DFT results

formula & system & method & remark & isotropic hyperfine constant a_iso of ¹³⁹La [MHz] & lanthanum-139 axial hyperfine parameter b (with A∥ = a + 2b) [MHz] \\
\hline
A-type lanthanum oxide & Y atom occupying a La lattice site (Y_La), charge +1, spin 1/2, about C1 symmetry, nucleus: La with 7 O at 2.32 to 2.78 Å, 2.78 Å from the atom with the most spin & HSE06 & the isotropic part lacks core polarization & -15.7 & 2.30 \\